{"formula": "tetragonal Hg2GeSiP4", "sg": "I-4, tetragonal", "xc": "r2SCAN meta-GGA", "lattice parameter along the a axis [angstrom]": 5.691, "lattice constant c [angstrom]": 10.75, "density ρ [g/cc]": 5.971, "average distance from each atom to its closest neighbor [angstrom]": 2.341}
{"formula": "triclinic C40H24S2", "sg": "P-1, triclinic", "case": "under 1 GPa pressure", "xc": "SCC-DFTB+LJ (tight binding)", "remark": "doubtful", "directional harmonic mean hole mass ⟨1/mh*⟩⁻¹ [mₑ]": 4.627}
{"formula": "trigonal SnPt2S3Se3", "sg": "P3m1, trigonal", "xc": "rVV10", "remark": "doubtful: the gap is so narrow that the bands may be inverted", "electron band mass [mₑ]": 0.47}
{"formula": "hexagonal KCdGeO3F", "sg": "P-6m2, hexagonal", "case": "in the KSrGeO3F lattice", "xc": "GGA-PBEsol", "remark": "doubtful", "directional harmonic mean hole mass ⟨1/mh*⟩⁻¹ [mₑ]": 3.322}
{"formula": "Ge5SiC4", "sg": "Imm2", "xc": "GFN1-xTB (tight binding)", "density of states within about 0.2 eV of the Fermi energy [states/eV per atom]": 0.203}
{"formula": "orthorhombic La-Y-Zn-Al compound LaY2Zn6Al6", "sg": "Fmmm, orthorhombic", "xc": "r2SCAN meta-GGA", "density of states within about 0.4 eV of the Fermi energy [states/eV per atom]": 0.276, "VRH shear modulus G [GPa]": 53.54, "Hill-averaged Young's modulus [GPa]": 133.1, "Voigt-Reuss-Hill Poisson ratio ν_VRH": 0.243, "polycrystalline longitudinal elastic wave velocity vl [km/s]": 5.526, "S-wave velocity of the polycrystalline material [km/s]": 3.221}
{"formula": "monoclinic magnesium mercury telluride (MgHgTe2)", "sg": "C2/c, monoclinic", "xc": "SCAN+rVV10", "directional harmonic mean hole mass ⟨1/mh*⟩⁻¹ [mₑ]": 0.550}
{"formula": "orthorhombic Nb-Ni compound NbNi", "sg": "Pmma, orthorhombic", "xc": "PET-OMat-S (machine-learned potential)", "average volume per atom [Å³ per atom]": 14.4}
{"formula": "trigonal Co-Pt-Ni compound Co3Pt2Ni", "sg": "P3m1, trigonal", "xc": "DFT-LDA", "remark": "doubtful: it includes the strain energy of another functional's geometry", "formation energy from the elements [eV atom⁻¹]": 0.09}
{"formula": "orthorhombic barium mercury arsenide (Ba2HgAs2)", "sg": "Cmc21, orthorhombic", "case": "(001) plane strained biaxially by -1.6%", "xc": "evGW@r²SCAN", "calculated min. direct gap [eV]": 0.480}
{"formula": "rhombohedral Hg5Se4Te", "sg": "R3m, rhombohedral", "case": "(0001) plane strained biaxially by +3%", "xc": "GGA-PBEsol", "average volume per atom [Å³ per atom]": 31.1}
{"formula": "Cd2Sn2SiO8", "sg": "C2/m", "case": "at 5 GPa", "xc": "HSE06@PBE", "calculated band gap [eV]": 2.73}
{"formula": "tetragonal niobium chromium osmium boride (Nb4CrOsB4)", "sg": "P4/m, tetragonal", "xc": "rev-vdW-DF2", "formation energy from the elements [eV atom⁻¹]": -0.65}
{"formula": "Y2Co4SiGe", "sg": "Amm2", "case": "no spin", "xc": "r2SCAN meta-GGA", "density of states within about 0.4 eV of the Fermi energy [states/eV per atom]": 0.710, "energy relative to the ferromagnetically initialized state [meV per Co atom]": 67.70}
{"formula": "monoclinic lithium cadmium nitride (Li4CdN2)", "sg": "C2/m, monoclinic", "xc": "GGA-PBEsol", "remark": "doubtful: it relaxed to a cell whose proportions differ from the given one's by over 8%; without LO-TO splitting", "highest optical phonon frequency at Γ [cm^-1]": 628}
{"formula": "rhombohedral hafnium zirconium nitride (Hf2Zr2N3)", "sg": "R3m, rhombohedral", "case": "ε_[0001] = -1.6%, uniaxial", "xc": "GGA-PBEsol", "density of states within about 0.2 eV of the Fermi energy [states/eV per atom]": 0.633, "strain energy per atom [meV atom⁻¹]": 3.401, "σ_uniaxial (tensile > 0) [GPa]": -5.139}